First-principles data

Task: estimate the HSE06 ΔSCF on r2SCAN+rVV10 geometries result for a C atom (in a molecule with no bond to the surface; bonded to 2 H, N and C) of intact adsorbed (3-aminopropyl)triethoxysilane on α-cristobalite SiO2(101) with 4.9 single silanols per nm² (coverage 0.61 per nm²) (remark: not checked against measurements).
Answer: core-level C 1s binding-energy shift (relative to C bonded to 2 H, N and C in gaseous APTES) 0.55 eV